W (110), bare, reaction SiMe(NMe2)3 → SiMe(NMe2)2* + NMe2* (SiMe(NMe2)3 = tris(dimethylamino)(methyl)silane), 1.13 nm² cell by optB88-vdW//r2SCAN+rVV10 (remark: not checked against measurements) → ΔE_rxn (separated reactants → adsorbed products, surface annealed) -3.35 eV
the Σ25 (430)[001] symmetric tilt grain boundary in CsCl-type NiAl by r²SCAN (remark: not checked against measurements; may depend on the cell's size) → interfacial work of separation 2.95 J/m²
H_i defect in amorphous In-Ga oxide, cation ratio In:Ga = 1:5, 180-atom sample no. 1, Fermi level at the conduction band minimum, against ½H2 by r²SCAN (remark: a learned potential made the glass; the activation energy is too high, to judge by measurements) → E_f + Em (lowest formation energy, long-range migration barrier), q = +1 0.75 eV
gaseous CH2FO⁺, singlet, rearranged, cation of: fluoromethoxy radical by ωB97X-D3(BJ) → C–F interatomic distance 1.260 Å, shortest d(C–H) 1.093 Å, C–O interatomic distance 1.244 Å
gaseous CH3, 10 Pa in 100 Pa of N2 by unimolecular rate theory on r2SCAN-D4//PBE0-D3(BJ) (remark: the same calculation in ωB97M-V missed its lab check on main-group rates) → log k upper limit (base 10, k in s⁻¹) for total one-step unimolecular decomposition at 100 °C -51.6, log k upper limit (base 10, k in s⁻¹) for total one-step unimolecular decomposition at 200 °C -38.3, log k upper limit (base 10, k in s⁻¹) for total one-step unimolecular decomposition at 300 °C -29.7, log k upper limit (base 10, k in s⁻¹) for total one-step unimolecular decomposition at 400 °C -23.7
clean Si(001)-2×1 at an in-plane strain of −1.5%, reaction SiH2Cl2(g) → SiHCl2* + H* (dissociative adsorption) at the two atoms of one dimer (bare Si and bare Si), 2.29 nm² cell by transition-state theory on HSE06-D3(BJ)//r2SCAN+rVV10 (remark: r2SCAN+rVV10 missed its lab check on barriers) → log k (base 10, s⁻¹) referenced to the adsorbed state, T = 800 °C 10.5, log k (base 10, s⁻¹) referenced to the adsorbed state, T = 1000 °C 10.7
hydrogenated amorphous carbon (a-C:H, 36 at.% H, C96H54 cell), reaction C=C + HF → C(F)-CH of one molecule with one C=C bond, at one 1.34 Å bond picked as typical, with the attacked C bonded to 3 C, and the double bond's other C to 1 H and 2 C at angles of 118° and 118° to the bond by PBE0-D3(BJ) on r2SCAN+rVV10 geometries (remark: not checked against measurements; the glass is a bond-switching model) → E(pre-reaction complex) − E(empty glass) − E(free molecule) 1.17 eV
α-quartz SiO2, V_O–Mg_Si pair, in its lowest form at each charge by r²SCAN (remark: not checked against measurements) → relaxation volume at charge -1, Fermi level at the top of the valence band 16.2 Å^3, ΔV_rel (q = -1, EF = EC) 1.3 Å^3
Al2O3 on In3GaZn2O8 (both amorphous), O atom (bonded to 1 Al at 1.74 Å and 2 In at 2.00 to 2.14 Å; 2.2 Å into the amorphous In3GaZn2O8 from the interface) in a stack by HSE06 ΔSCF (remark: atoms' shifts narrowly missed their lab check; one small model of the interface) → O 1s XPS peak shift towards higher binding energy from the average position inside the amorphous In3GaZn2O8 -0.29 eV
OH-terminated amorphous Ta2O5 (4.7 OH nm⁻²), tricarbonyl(trimethylenemethane)ruthenium adsorbed on a full inhibitor layer of butanethiol (bound by BuSH + OH* → C4H9S* + H2O; 3.1 per nm²), 1.27 nm² cell by HSE06-D3(BJ)//r2SCAN+rVV10 (remark: not checked against measurements; one patch of a glass that a learned potential made; the slab has a lower form) → adsorption energy for molecular (undissociated) adsorption, negative if favorable -0.68 eV
MoO(PhEt) adsorbed on Mo(111), PhEt: ethylbenzene by rev-vdW-DF2 (remark: this method missed its lab check) → ΔE_form (ref. Mo(s), CH4(g), H2O(g), H2(g)) 3.82 eV
monoclinic HfO2 (space group #14), N_i–H_i pair, net spin 0 μB at charge +2 and 1 μB at charge +1, in a metastable form at charge +1 by DD-r2SCAN (remark: one charge is never the lowest (negative U); from an extrapolated curve; such values missed their lab check) → relaxation energy in charge state +1, from the equilibrium geometry of charge state +2 1.00 eV, SHR in charge state +1, from the geometry of charge state +2 26